{"formula": "a shorted capacitor of polar (Pca21) ZrO2 (001) between Mo(110) electrodes", "case": "8 cation planes thick, bcc Mo strained to fit the film, abrupt single-domain model, polarization counted from cubic fluorite, with 1/2 O added for each outermost cation at its top interface, polarized away from the top interface", "xc": "HSE06 band edges on the r²SCAN+rVV10 line-up", "remark": "this method missed its lab check", "electron injection barrier at the electrode from which the polarization points away [eV]": 1.68, "electron barrier Φe at the interface with positive bound polarization charge [eV]": 1.87, "depth of the valence-band maximum below the electrode Fermi level (P away from the interface) [eV]": 3.86, "hole barrier height for polarization directed toward the interface [eV]": 3.67}